Simulation summary

crystal & space group & theory & magnetic moment [μB per atom] \\
\hline
Y$_{4}$GeS$_{3}$ & #139 & DFT (r2SCAN) & 0.00 \\
Ca$_{3}$SnTe$_{4}$ & #221 & r2SCAN+rVV10 & 0.00 \\